First-principles data

Compound & Symmetry & Method & Calculated band-gap energy [eV] & observed \\
\hline
CaSnSeS & Pmm2 & r2SCAN+rVV10 & 0.1 & - \\
CsNa2HgF6 & C2/m & hybrid DFT (HSE06) & 1.7 & - \\
RhVNb$_{6}$ & Pm-3 & DFT (r2SCAN) & 0.0 & - \\
PdCu$_{4}$S$_{4}$ & I-42m & hybrid DFT (HSE06) & 0.0 & - \\
C$_{13}$H$_{16}$Ru & P-1 & hybrid DFT (HSE06) & 4.2 & - \\
Fe$_{2}$MgBiO$_{6}$ & R3 & hybrid DFT (HSE06) & 0.1 & - \\
AgTlRbCl$_{3}$ & P2$_{1}$/m & hybrid DFT (HSE06) & 3.5 & - \\
Gd$_{2}$ZnPo$_{2}$O$_{14}$S$_{2}$ & P-1 & DFT (r2SCAN) & 4.2 & - \\
CuC6O4N8H4 & P-1 & hybrid DFT (HSE06) & 3.9 & - \\
Hf$_{2}$CrK$_{2}$S$_{6}$ & C2/m & DFT (r2SCAN) & 0.5 & - \\
SnIn$_{5}$Ba$_{5}$ & P-6m2 & DFT (r2SCAN) & 0.0 & - \\
BaNa$_{2}$S$_{2}$ & P-3m1 & hybrid DFT (HSE06) & 4.1 & - \\
ScAuSrTe$_{3}$ & Cmcm & hybrid DFT (HSE06) & 0.9 & - \\
Rb2KHTe & P4/mmm & hybrid DFT (HSE06) & 3.3 & - \\
molybdic oxide (MoO$_{3}$) & Pc & hybrid DFT (HSE06) & 3.7 & MoO3 (Pnma): optical gap 3.05 eV (direct edge, optical spectra) \\
RbTlFeBr4 & P21 & hybrid DFT (HSE06) & 3.4 & - \\
PbLi$_{2}$SiSe$_{2}$S$_{2}$ & C2 & hybrid DFT (HSE06) & 2.6 & - \\
ZnCu$_{2}$Se$_{3}$ & Cc & hybrid DFT (HSE06) & 0.0 & - \\
BiZnTi$_{4}$ & Cmmm & DFT (r2SCAN) & 0.0 & - \\
AgBCl$_{4}$ & P-42c & r2SCAN+rVV10 & 4.2 & - \\
Zn$_{2}$RuBaGe & P4/mmm & DFT (r2SCAN) & 0.0 & - \\
LiGd2RuO6 & P21/c & hybrid DFT (HSE06) & 2.6 & - \\
Bi$_{2}$Gd$_{2}$Cs$_{2}$S & I4/mmm & hybrid DFT (HSE06) & 0.0 & - \\
Bi$_{2}$Ba$_{3}$ & R-3c & hybrid DFT (HSE06) & 1.1 & - \\